Simulation summary

Calculations on K3Am(PO4)2 [P21/m] with DFT-r2SCAN yield a mean Bader charge (K) of 0.87 e, a mean Bader charge (Am) of 2.23 e, a mean Bader charge (P) of 3.85 e and a mean Bader charge (O) of -1.57 e.
With DFT-r2SCAN, we obtain for Ga4Zn2Ba3 [No. 187] a mean Bader charge (Ba) of 1.21 e, a mean Bader charge (Zn) of -0.52 e and a mean Bader charge (Ga) of -0.65 e.
With DFT-r2SCAN, we obtain for Ir5CoV6 [No. 12] a mean Bader charge (V) of 1.15 e, a mean Bader charge (Co) of -0.43 e and a mean Bader charge (Ir) of -1.29 e.
Calculations on Al9Rh3Ca2 [No. 63] with DFT-r2SCAN yield a mean Bader charge (Ca) of 1.29 e, a mean Bader charge (Rh) of -4.10 e and a mean Bader charge (Al) of 1.08 e.
With r2SCAN+rVV10, we obtain for Y8Sb3Te4 [C2/m] a mean Bader charge (Y) of 1.54 e, a mean Bader charge (Sb) of -1.97 e and a mean Bader charge (Te) of -1.60 e.
With DFT-r2SCAN, we obtain for Ca9Sr2Ba [No. 123] a mean Bader charge (Ba) of 0.62 e, a mean Bader charge (Sr) of 0.88 e and a mean Bader charge (Ca) of -0.26 e.
With DFT-r2SCAN, we obtain for ZnCu8Ca3 [No. 160] a mean Bader charge (Ca) of 1.30 e, a mean Bader charge (Cu) of -0.47 e and a mean Bader charge (Zn) of -0.10 e.
With DFT-r2SCAN, we obtain for KNaSeO4 [I-4] a mean Bader charge (K) of 0.89 e, a mean Bader charge (Na) of 0.90 e, a mean Bader charge (Se) of 2.95 e and a mean Bader charge (O) of -1.19 e.
Calculations on Ga2RhSc2 [No. 127] with DFT-r2SCAN yield a mean Bader charge (Sc) of 1.54 e, a mean Bader charge (Rh) of -1.17 e and a mean Bader charge (Ga) of -0.95 e.
With r2SCAN+rVV10, we obtain for AgPt3Ba2Sb4 [No. 115] a mean Bader charge (Ba) of 1.30 e, a mean Bader charge (Pt) of -1.04 e, a mean Bader charge (Ag) of -0.16 e and a mean Bader charge (Sb) of 0.17 e.
With DFT-r2SCAN, we obtain for Ti8C5O3 [No. 166] a mean Bader charge (Ti) of 1.77 e, a mean Bader charge (C) of -1.97 e and a mean Bader charge (O) of -1.45 e.
Calculations on Ba2ScZrSe6 [Fm-3m] with r2SCAN+rVV10 yield a mean Bader charge (Ba) of 1.55 e, a mean Bader charge (Sc) of 1.78 e, a mean Bader charge (Zr) of 2.06 e and a mean Bader charge (Se) of -1.16 e.
With r2SCAN+rVV10, we obtain for Mn2CuTe4 [No. 227] a mean Bader charge (Cu) of 0.22 e, a mean Bader charge (Mn) of 0.92 e and a mean Bader charge (Te) of -0.51 e.
Calculations on SnAu4Ca3 [No. 166] with DFT-r2SCAN yield a mean Bader charge (Ca) of 1.41 e, a mean Bader charge (Au) of -1.10 e and a mean Bader charge (Sn) of 0.17 e.
Calculations on Sr2YGaTe5 [Cmc21] with r2SCAN+rVV10 yield a mean Bader charge (Sr) of 1.50 e, a mean Bader charge (Y) of 1.86 e, a mean Bader charge (Ga) of 0.66 e and a mean Bader charge (Te) of -1.10 e.
Calculations on In7Ir5 [No. 107] with DFT-r2SCAN yield a mean Bader charge (Ir) of -0.96 e and a mean Bader charge (In) of 0.68 e.
Calculations on Ir2RhRuLa8 [No. 10] with DFT-r2SCAN yield a mean Bader charge (La) of 1.08 e, a mean Bader charge (Ru) of -2.10 e, a mean Bader charge (Rh) of -2.04 e and a mean Bader charge (Ir) of -2.25 e.
Calculations on RuNiSc6 [No. 139] with DFT-r2SCAN yield a mean Bader charge (Sc) of 0.79 e, a mean Bader charge (Ni) of -1.85 e and a mean Bader charge (Ru) of -2.62 e.
Calculations on PtSnSi [R-3m] with DFT-r2SCAN yield a mean Bader charge (Pt) of -1.84 e, a mean Bader charge (Sn) of 0.48 e and a mean Bader charge (Si) of 1.36 e.
With r2SCAN+rVV10, we obtain for AgTl4Na3Cl8 [No. 166] a mean Bader charge (Na) of 0.88 e, a mean Bader charge (Tl) of 0.71 e, a mean Bader charge (Ag) of 0.62 e and a mean Bader charge (Cl) of -0.76 e.
With r2SCAN+rVV10, we obtain for Li4KCsSb2 [No. 25] a mean Bader charge (Cs) of 0.65 e, a mean Bader charge (K) of 0.77 e, a mean Bader charge (Li) of 0.85 e and a mean Bader charge (Sb) of -2.42 e.
With DFT-r2SCAN, we obtain for Sn2In2Ir3 [No. 12] a mean Bader charge (Ir) of -0.90 e, a mean Bader charge (In) of 0.73 e and a mean Bader charge (Sn) of 0.62 e.
Calculations on Ru2ThSiC [No. 63] with DFT-r2SCAN yield a mean Bader charge (Th) of 2.00 e, a mean Bader charge (Ru) of -0.40 e, a mean Bader charge (Si) of 0.04 e and a mean Bader charge (C) of -1.23 e.
With DFT-r2SCAN, we obtain for InPd2Ba [No. 194] a mean Bader charge (Ba) of 1.27 e, a mean Bader charge (Pd) of -0.76 e and a mean Bader charge (In) of 0.25 e.
With DFT-r2SCAN, we obtain for GaF2 [C2/c] a mean Bader charge (Ga) of 1.56 e and a mean Bader charge (F) of -0.78 e.
With DFT-r2SCAN, we obtain for FeCu2Sr3O9 [No. 164] a mean Bader charge (Sr) of 1.63 e, a mean Bader charge (Cu) of 1.44 e, a mean Bader charge (Fe) of 1.94 e and a mean Bader charge (O) of -1.08 e.
Calculations on SnTiSc [No. 129] with DFT-r2SCAN yield a mean Bader charge (Sc) of 1.46 e, a mean Bader charge (Ti) of 0.63 e and a mean Bader charge (Sn) of -2.09 e.
Calculations on SnGa2AuSr [No. 44] with DFT-r2SCAN yield a mean Bader charge (Sr) of 1.42 e, a mean Bader charge (Au) of -1.19 e, a mean Bader charge (Ga) of -0.10 e and a mean Bader charge (Sn) of -0.02 e.
With DFT-r2SCAN, we obtain for TbP5O14 [No. 14] a mean Bader charge (Tb) of 2.43 e, a mean Bader charge (P) of 3.89 e and a mean Bader charge (O) of -1.56 e.
Calculations on SnHg3O2F6 [No. 164] with r2SCAN+rVV10 yield a mean Bader charge (Hg) of 1.17 e, a mean Bader charge (Sn) of 2.83 e, a mean Bader charge (O) of -0.91 e and a mean Bader charge (F) of -0.76 e.
With DFT-r2SCAN, we obtain for full-Heusler ZrFe2Si a mean Bader charge (Fe) of -0.51 e, a mean Bader charge (Zr) of 1.41 e and a mean Bader charge (Si) of -0.39 e.
Calculations on YbMgCd2 [Fm-3m] with DFT-r2SCAN yield a mean Bader charge (Yb) of 1.25 e, a mean Bader charge (Mg) of 1.42 e and a mean Bader charge (Cd) of -1.34 e.